gas-phase dissociative ionization e⁻ + Si(nPr)F3 → Si(nPr)F2 + F⁺ + 2 e⁻ by B2GP-PLYP-D3(BJ)//ωB97X-D3(BJ) (remark: not checked against measurements) -> thermochemical threshold at 0 K 24.36 eV
rutile TiO2 with 1 Mg substituting for Ti and 1 Mg interstitial per 8 formula units, lowest-energy configuration found, relaxed to zero stress, space group P1, parent rutile axes with a ≤ b by PBEsol on r²SCAN+rVV10 geometries (remark: this method missed its lab check) -> ion-clamped dielectric constant in the a direction 5.32, relative permittivity at optical frequencies for E ∥ b 5.21, c-axis electronic dielectric constant 6.27
Cu(111) (clean surface), tetrakis(dimethylamido)hafnium adsorbed on a full inhibitor layer of HCOOH (bound by HCOOH → CHO2* + ½ H2; 6.7 per nm²), in-plane cell area 1.48 nm² by transition-state theory on r²SCAN+rVV10 (remark: not checked against measurements; with estimated vibrations) -> decadic logarithm of the molecular desorption rate constant in s⁻¹ at 150 °C 12.9
oxidation of the Ge–Si bond in Ge(SiH3)(OH)2-SiH3 (a cluster model of SiGe) by aqueous H2O2 in the presence of HF, extra explicit H2O: 3, etchant: 1 M and preassociated, oxidation: multistep by PBE0-D3(BJ)/SMD//B3LYP-D4 (remark: this method missed its lab check) -> Gibbs energy of the third intermediate relative to the separated reactants (with the bond broken and nothing in its place, 25 °C) 12.8 kJ/mol, Gibbs energy of the fourth intermediate relative to the separated reactants (with the bond broken and nothing in its place, 25 °C) 20.8 kJ/mol, Gibbs energy of the fifth transition state relative to the separated reactants (Ge-O forms and O-O breaks, 25 °C) 58.2 kJ/mol, ΔGPC relative to isolated reactants (T = 25 °C) -433.0 kJ/mol
adlayer of EtCp on Al-terminated RuAl(100), slab cell with a surface area of 1.61 nm² by rev-vdW-DF2 (remark: not checked against measurements) -> E_form per adsorbate (mean, 5.6 nm⁻², reference states CH4(g), H2(g)) 6.84 eV
pristine p(2×2)-reconstructed Si(100) with buckled dimers, surface Si atom (bonded to 3 Si, and to Cl of the adsorbate; 0.4 Å below the adsorbate-free surface's top heavy atom; one of 2 alike) beside reacted TaCl5 (split into Cl4Ta (on Si) and Cl (on Si)), surface coverage 0.85 nm⁻² by PBEsol ΔSCF on r²SCAN+rVV10 geometries (remark: its lab check passed, but had no case like this; other products may be lower) -> binding energy Eb of the silicon 2p3/2 level with respect to the vacuum level of the surface without adsorbates (calibrated to one measured line) 105.11 eV, silicon 2p3/2 core-electron binding energy shift (ΔCEBE) from the same level in the substrate 0.77 eV
initially bare W(110), after adsorbing 28.3 F per nm², reaction HF(g) → F(surface) + 1/2 H2(g), 0.85 nm² cell by RPBE//r²SCAN+rVV10 (remark: r2SCAN+rVV10 missed its lab check; a rebuilt layer, which a real surface needn't reach) -> coverage-averaged reaction energy, 0 → this coverage -0.50 eV
anatase-type TiO2 with 2 substitutional N and 1 vacancy, all on the O sublattice, per 16-formula-unit cell, lowest-energy configuration found, zero stress, space group Pm, axes of the ideal anatase cell with a ≤ b by LDA (remark: the same calculation in r2SCAN+rVV10 missed its lab check) -> soft-mode frequency along the a axis 257 1/cm, wavenumber of the soft transverse optical phonon polarised along b 255 1/cm, soft-mode wavenumber along c 337 1/cm, ratio of the soft-mode dielectric strength to the ionic permittivity along a 0.36, proportion of the ionic dielectric response along b arising from the soft phonon 0.40, relative contribution of the soft mode to the lattice dielectric constant along c 0.43
CHC* on Mo(111), slab cell with a surface area of 1.2 nm² by rev-vdW-DF2 -> work function at a coverage of 10.0 per nm² 4.33 eV, Bader net charge per adsorbed species (mean) at 10.0/nm² -1.09 e
β-Si3N4 (space group P63/m, #176), carbon interstitial, charge 0, spin 1, about Cs symmetry, nucleus: Si with 3 N at 1.71 to 1.74 Å and 1 C at 1.86 Å, 2.35 Å from the atom with the most spin by HSE06 (remark: the isotropic part lacks core polarization) -> Fermi-contact hyperfine coupling a for silicon-29 -41.8 MHz, silicon-29 dipolar hyperfine coupling constant (A∥ − A_iso)/2 -3.68 MHz
the gas-phase reaction Ru(iPr-amd)2(CO)2 + NH3 → Ru(NH2)(iPr-amd)(CO)2 + HiPr-amd, iPr-amd: N,N'-diisopropylacetamidinato by PBE0-D3(BJ) (remark: not checked against measurements; the saddle lies below the separated products; the barrier from the reactants' complex may be much higher) -> ΔH^‡ at 298 K for one step, referenced to isolated reactants 13.8 kJ/mol, entropy of the transition state relative to the separated reactants at 298 K and 1 bar, single step -171 J/(mol K)
wurtzite GaN co-doped with Mg (33.3% of cation sites) and Ta (16.7% of cation sites), 0 GPa, one Ga24Mg16Ta8N48 quasirandom supercell, spatially uniform +P to −P switching through P6_3/mmc by PBEsol (remark: not checked against measurements) -> polarization switching barrier 99.3 meV per formula unit, relative energy of the reversed state (initial state = 0, dopants not redistributed) -8.0 meV per formula unit, spontaneous polarisation along c, taken as half the switched charge 117.5 μC/cm²